{"compound": "tetragonal B2CCeRu2", "space_group": "I4/mmm", "method": "r2SCAN", "ΔE_f [eV atom⁻¹]": -0.40}
{"compound": "KLiSiN2", "space_group": "Cccm", "method": "HSE06", "calculated smallest direct gap [eV]": 5.19, "ρ_calc [g/cm^3]": 2.53}
{"compound": "orthorhombic BaO6Pa2", "space_group": "Pnma", "method": "r2SCANh", "average volume per atom [A^3/atom]": 17.2}
{"compound": "rhombohedral KMg4P3", "space_group": "R-3m", "method": "HSEsol", "calculated smallest direct gap [eV]": 2.14, "ρ_calc [g/cm^3]": 2.09, "energy relative to competing phases [meV/atom]": 26}
{"compound": "Li14In5", "space_group": "R-3m", "method": "PBE", "ΔE_f [eV atom⁻¹]": -0.26}
{"compound": "orthorhombic CeCoSi2", "space_group": "Cmcm", "method": "r2SCAN", "ρ_calc [g/cm^3]": 6.38, "energy relative to competing phases [meV/atom]": -20, "cohesive energy of the solid [eV atom⁻¹]": 5.24, "total DOS at the Fermi energy [per eV per atom]": 0.78}
{"compound": "monoclinic CoK4NiP4", "space_group": "C2/m", "method": "r2SCAN+rVV10", "net magnetization [μB/atom]": 0.00}
{"compound": "tetragonal AgBa2H5", "space_group": "P4/mmm", "method": "HSE06", "ΔE_f [eV atom⁻¹]": -0.32}
{"compound": "LiCoNbO4", "space_group": "P4122", "method": "r2SCAN+U", "ρ_calc [g/cm^3]": 4.75, "energy relative to competing phases [meV/atom]": -3}
{"compound": "monoclinic F5FeOZr", "space_group": "Pm", "method": "r2SCAN+U", "average volume per atom [A^3/atom]": 14.1}
{"compound": "orthorhombic ILiO4", "space_group": "Pnc2", "method": "r2SCAN", "ΔE_f [eV atom⁻¹]": -0.70}
{"compound": "orthorhombic HfPt", "space_group": "Pnma", "method": "r2SCAN", "ρ_calc [g/cm^3]": 16.64, "energy relative to competing phases [meV/atom]": 20, "cohesive energy of the solid [eV atom⁻¹]": 7.22, "total DOS at the Fermi energy [per eV per atom]": 0.60}